Simulation summary

HSE gives F adatom on free-standing monolayer 2H-WS₂ (remark: not checked against measurements) a formation energy when neutral (from F2 gas) of -0.18 eV.